Crystal & Symmetry & System & Theory & Remark & Result \\
\hline
intermetallic Mg4Au3In & R-3m, #166 & Mg-site Mn (next to 5 Au, 3 In and 6 Mg), 25% Mn & HSE06 hybrid DFT & - & electronic density of states near the Fermi level (within about 0.4 eV) 0.272 states/eV per atom; spin polarization near the Fermi level -10.13 %; net spin magnetic moment per cell 4.291 Bohr magnetons; largest atomic spin magnetic moment 4.449 Bohr magnetons \\
Zn3SSe2 & I-4m2, #119 & - & PET-MAD-S 1.6 (machine-learned potential) & - & enthalpy of formation -0.91 eV atom⁻¹ \\
intermetallic Zr4CrZn3(110) slab & P4/mmm, #123 & 9.3 Å film & HSE06 hybrid DFT & doubtful: it includes the strain energy of another functional's geometry & surface energy 1.44 J m-2 \\
intermetallic Ti2Pd3Ag & P4/mmm, #123 & neutral Ti-on-Pd antisite (next to 4 Pd and 8 Ti), 24-atom cell & DFT (PBEsol) & - & avg. 1NN radial relaxation around the defect (+ outward, − inward) 0.017 angstrom; greatest distance moved by any host atom 0.027 angstrom \\
Bi3SeS3 & P21/m, #11 & - & DFT (PBEsol) & - & a 9.033 angstrom; cell length b 3.833 angstrom; unit cell dimension c 11.34 angstrom \\
intermetallic Sr5InGa5 & P-6m2, #187 & neutral Ga vacancy (4-fold site), 33-atom cell & DFT (PBEsol) & - & electronic density of states near the Fermi level (within about 0.4 eV) 0.566 states/eV per atom \\
tantalum manganese germanide (TaMnGe) & P-62m, #189 & - & r2SCAN meta-GGA & - & theoretical band-gap energy 0.00 eV \\
magnesium silver aluminum sulfide (Mg2AgAlS4) & I-42m, #121 & (100)-oriented surface, 11.3 Å film & DFT (PBEsol) & - & ionization potential (IP) 6.29 eV \\
intermetallic Fe2Co2PtNi(10-10) slab & P-3m1, #164 & 10.5 Å film & DFT (PBEsol) & - & surface energy 2.49 J m-2 \\
intermetallic Y2HfGa2(100) slab & P4/mbm, #127 & 10.9 Å film & r2SCAN+SOC & - & work function Φ 3.12 eV \\
Sn2BiSbSe5 & Cm, #8 & neutral Se vacancy (site 4 of 5), 36-atom cell, from the pure elements & AM05 & doubtful: it includes the strain energy of another functional's geometry & defect formation enthalpy ΔHf 1.76 eV \\
hafnium cobalt tin antimonide (Hf4Co2SnSb) & P-1, #2 & - & r2SCAN meta-GGA & - & average volume per atom 19.3 Å³ per atom \\
intermetallic Mg5La2Sc(100) slab & I4/mmm, #139 & 12.5 Å film & r2SCAN meta-GGA & doubtful: the cell's symmetry or starting geometry may have kept it from a lower structure & work function Φ 3.40 eV \\
InGa6AlN8 & F-43m & neutral Cu interstitial, 32-atom cell, from the pure elements & rSCAN & doubtful: it includes the strain energy of another functional's geometry & defect formation enthalpy ΔHf 5.15 eV \\
CdHgZnSe3 & Cm & (010) surface, 8.4 Å film & HISS & - & E_vac − E_CBM 4.08 eV \\
BaAgBiSe3 & P21/m & (010) surface, 4.3 Å film & SevenNet-l3i5 (machine-learned potential) & - & surface energy 0.28 J m-2 \\
scandium iron indium germanide (Sc3FeIn3Ge2) & P31m, #157 & neutral Sc-on-Ge antisite, 27-atom cell, from the pure elements & vdW-DF2 & doubtful: it includes the strain energy of another functional's geometry & defect formation enthalpy ΔHf 2.86 eV \\
intermetallic CaHf2Ir2(100) slab & I4/mmm, #139 & 8.8 Å film & optB86b-vdW & - & work function Φ 3.68 eV \\
intermetallic RuCo4Rh4 & Cm, #8 & - & DFT (PBEsol) & - & density 11.39 g/cm^3; mean distance to the closest neighbouring atom 2.532 angstrom; a 10.98 angstrom; cell length b 3.615 angstrom; unit cell dimension c 7.745 angstrom; cell angle beta (conventional cell) 134.8 deg \\
hafnium tin platinum selenide (HfSnPtSe6) & Cm, #8 & - & r2SCAN+D3(BJ)-ATM & - & average volume per atom 24.7 Å³ per atom \\
palladium nickel nitride (Pd2Ni6N) & - & (111) thin film, about 8 Å thick (on the ordered crystal's own axes) & r2SCAN meta-GGA & - & work function Φ 5.17 eV \\
platinum silicide (Pt2Si3) & P63/mmc, #194 & Pt-site Re, 25% Re & r2SCAN meta-GGA & - & electronic density of states near the Fermi level (within about 0.4 eV) 0.363 states/eV per atom \\
tantalum molybdenum boride (TaMo2B2) & P4/mbm, #127 & B-site Al, 1 in 12 & r2SCAN meta-GGA & - & substitution energy 1.75 eV \\
ordered Si2Se0.25S0.75 & Cm, #8 & - & r2SCAN+rVV10 & - & average nearest-neighbor distance around Se (CN = 2) 2.316 angstrom; average nearest-neighbor distance around S (CN = 2) 2.184 angstrom \\